{"formula": "ZrO2 (polar orthorhombic Pca2₁) doped with Gd on 6.25% of the cation sublattice and charge-balanced by vacancies on 1.56% of O sites", "case": "(111) thin film, in-plane biaxial strain -2%, one Zr30Gd2O63 quasirandom supercell, homogeneous ferroelectric switching along the polar/spacer layer-exchange path", "xc": "DFT-PBEsol", "remark": "not checked against measurements; the polar phase is strongly distorted", "barrier height for polarization switching [meV per formula unit]": 26.0, "energy difference between the reversed and initial states at fixed dopant positions [meV per formula unit]": 16.2, "spontaneous polarization P_s (half the switched charge along c) [μC/cm²]": 44.1}
{"formula": "α-cristobalite SiO2(101) surface with 4.9 single silanol groups per nm²", "case": "band of the antisymmetric deformation of CH3 bonded to C (2 modes per cell) at the reacting site after the step O-H* + Ru(EtCp)(dmpd) → O-Ru(EtCp)* + Hdmpd (dmpd = 2,4-dimethylpentadienyl), simulation cell of 1.6 nm²", "xc": "r2SCAN+rVV10", "remark": "not checked against measurements; the product may have lower forms", "infrared intensity I_⊥ (per cell, field perpendicular to the surface plane) [km/mol]": 1.7}